Simulation summary

We ran PBEsol on Hf5In in P-62m, No. 189 and found that its frequency of the lowest Γ-point optical mode (negative values denote imaginary frequencies) is 76.19 cm^-1, its ρ_ab (phonon-limited, 300 K) is 98.02 μΩ·cm, its c-axis ρ_e-ph at room temperature is 68.94 μΩ·cm, its electron-phonon coupling constant λ is 0.598 and its mean free path of electrons at room temperature is 2.750 nm.
When CdPb3Sn2Se4Te2 in C2 is calculated with HSE06 (remark: doubtful), the conduction-band effective mass is 0.20 mₑ.
When chalcopyrite ZnSnP2 in I-42d (+3% uniaxial strain along [110], other dimensions held) is calculated with r2SCAN, the calculated bandgap is 1.02 eV. As measured, unstrained ZnSnP2 (I-42d) has a band gap of 1.66 eV.
We ran WC on NiAs-type PtSn in P63/mmc and found that its frequency of the lowest Γ-point optical mode (negative values denote imaginary frequencies) is 73.38 cm^-1.
We ran HSE06 on MgZr3N in Pmmm, No. 47 (-1.2% uniaxial strain along [100]) and found that its calculated bandgap is 0.00 eV.
When Ba2MgIn3 in Cm (+1.5% biaxial strain in the (001) plane, other dimensions held) is calculated with mBEEF, the D(E) averaged from about 0.2 eV below to about 0.2 eV above E_F is 0.500 states/eV per atom.
We ran PBEsol on Fr2Na3I5 in C2/m and found that its formation energy per atom is -1.49 eV/atom.
We ran PBEsol on ordered Na0.5Li1.5BeTe1.5S0.5 in Cm, No. 8 and found that its highest Gamma-point phonon wavenumber of the calculated cell is 547.3 cm^-1.